DFT results

When an O vacancy defect neighboring a C substitutional on O in sapphire (aluminum oxide) (charge 0, atom: Al with 4 O at 1.80 to 2.15 Å and 1 C at 1.87 Å, 1.9 Å from the defect) is calculated with HSE06 ΔSCF on r²SCAN geometries (remark: such values missed their lab check, which had only other elements), the Al 2p core-level shift relative to the perfect crystal is -1.35 eV.